Calculated properties

Calculations on the recoil ejection of HfF from the surface of hydroxylated m-HfO2(-111) (terminal OH: 2.3 nm⁻², bridging OH: 2.3 nm⁻²) with 3.1 nm⁻² F replacing OH (HfF incl. shared ligands, outward surface-normal kick, 6 Hf-O, 1 F-Hf surface bonds, Hf 2.01 Å below the top atom, 1.31 nm² cell, 0 K) with r²SCAN (remark: not checked against measurements) yield an unrelaxed binding energy of HfF (cost of removal as a neutral unit, all atoms fixed) of 23.82 eV.

With r²SCAN, we obtain for the recoil ejection of I from the surface of Si(111), with one H on each top Si atom, then modified (H replaced by I: 7.8 per nm²) (kick along the outward normal to the I atom, which has 1 I-Si bond to the surface and is outermost, 1.15 nm² cell at 0 K) (remark: this method missed its lab check on differences between elements' cohesive energies) an energy cost of removing a neutral iodine atom with all atomic positions fixed of 2.37 eV.